| formula | space group | case | functional | remark | result |
|---|---|---|---|---|---|
| freestanding 1T-ZrS2 monolayer with one Pd adatom | - | - | HSE | not checked against measurements | binding energy of the free neutral atom to the sheet (positive if bound) 2.98 eV |
| boundary diffusion of Co in fcc Cu along the Σ11 (332)[1-10] symmetric tilt boundary | - | - | RPBE | the same calculation in r2SCAN missed its lab check | E_segr vs the solute in its ground-state site in bulk Cu (<0 = bound) 0.00 eV |
| amorphous InGaZnO_x (In/Ga/Zn molar ratio 4/1/1) | - | In atom (bonded to 5 O; 3.44 Å from the defect) at interstitial H (charge +1; as a hydroxyl; nearest metals Zn at 2.3 Å, Ga at 2.5 Å, In at 2.6 Å, In at 3.4 Å and In at 3.4 Å) | LAK on r2SCAN geometries | such values missed their lab check, which had only other elements; a learned potential made the glass; includes a lasting rearrangement of the glass | quadrupole coupling constant C_Q of ¹¹⁵In 242 MHz |
| Ni(CH2CHCH2)Cp adsorbed on Ni/Si-terminated NiSi(111) precovered with 5.2 Cl per nm² | - | simulation cell of 1.16 nm² in the surface plane | r2SCAN+rVV10//rev-vdW-DF2 | the same calculation in rev-vdW-DF2 missed its lab check on clean surfaces; the search may have missed a lower arrangement of the layer; it binds differently on the clean surface | shift in adsorption energy vs. the clean surface (positive if weaker) 1.42 eV |
| molybdenum | Im-3m, #229 | brittle cleavage on a (100) plane containing an interstitial hydrogen layer, 5.03 H atoms/nm² (1 per 2 primitive surface cells), charge-neutral supercell, cleaved between atomic layers 1.58 Å apart | r2SCAN+rVV10 on r2SCAN geometries | r2SCAN probably overstates the clean faces' magnetism | change in relaxed work of separation per H atom (bulk-to-surface segregation energy, negative if embrittling) -1.42 eV; relaxed (W_sep − W_sep,pure)/W_sep,pure -15.3 % |
| amorphous In-Ga-Zn oxide (In:Ga:Zn = 10:1:1) | - | In atom (with a share of the trapped electrons; neighbours O at 2.17, 2.20, 2.25 and 2.27 Å; nearest metal In at 2.98 Å; 1.91 Å from the defect) at an O vacancy holding one H (charge -1; as H on metal; the missing O was bonded to 4 In; nearest metals In at 1.7 Å, In at 1.9 Å, In at 2.6 Å, In at 2.6 Å and In at 4.0 Å) | r²SCAN | not checked against measurements; a learned potential made the glass; it may ionize in a larger cell; metals trap two of the electrons, and in HSE06 such forms are almost never as stable as charge +1; without the cell's charged background, about 0.2 eV higher per unit of positive charge; with the core hole its sign may differ | initial-state In 1s binding energy relative to the average for indium in the defect-free film 0.42 eV; In 1s binding energy shift in the initial-state approximation, relative to the same atom without the defect 0.23 eV |
| IrAl3 intermetallic | P6_3/mmc, #194 | Na3As-type | r²SCAN | - | Bader atomic charge on Ir, site with 11 Al neighbours -5.71 e; Bader charge of Al on the site beside 3 Ir and 6 Al 1.96 e; Bader charge of Al on the site beside 4 Ir and 7 Al 1.87 e |
| pristine Ta-terminated θ-TaN (0001) surface | - | ordered monolayer of the carboxylic acid C19H38O2 (R-COOH → RCOO* + ½ H2, R = octadecyl), surface density 3.84 molecules per nm², 2 in each cell | BEEF-vdW on rev-vdW-DF2 geometries | this kind of calculation missed its lab check; such changes were mostly too negative; a carboxylate has bent over, and binds through its carbon too; a packing with broken molecules is lower, so the layer may not last | work function shift relative to the uncoated surface -2.26 eV |